DFT results

| Compound | System | Theory | Remark | Result |
|---|---|---|---|---|
| wurtzite Al0.67Sc0.33N(0001) film sandwiched between Ti-terminated TiN(111) electrodes under short-circuit conditions | 8 cation planes thick, ordered alloy with zigzag chains of the rarer cation, rock-salt TiN strained to fit the film, single domain, with Si in place of all the outermost cations at its top interface, polarized away from the top interface, at the interface that the polarization points toward | r²SCAN+rVV10 | not checked against measurements; the electrode is strained by up to 5.6%; an interface reacted | number of contacts per unit area between film Sc and electrode Ti atoms 25.3 per nm²; minimum d(Sc–Ti) across the interface (film Sc, electrode Ti) 2.77 Å; mean contact distance between the film's scandium and the electrode's titanium atoms 3.68 Å; number of contacts per unit area between film Al and electrode Ti atoms 21.7 per nm²; minimum d(Al–Ti) across the interface (film Al, electrode Ti) 3.00 Å; mean contact distance between the film's aluminum and the electrode's titanium atoms 3.02 Å |
| In2O3 in the amorphous state | In atom (bonded to 5 O; 4.00 Å from the defect) at interstitial H (charge -1; as a hydroxyl; nearest metals In at 2.6 Å, In at 2.7 Å, In at 2.7 Å, In at 2.7 Å and In at 2.9 Å) | HSE06 on r²SCAN geometries | such values missed their lab check, which had only other elements; a learned potential made the glass; it may ionize in a larger cell; metals trap two of the electrons, and in HSE06 such forms are almost never as stable as charge +1 | quadrupole coupling constant C_Q of ¹¹⁵In -123 MHz |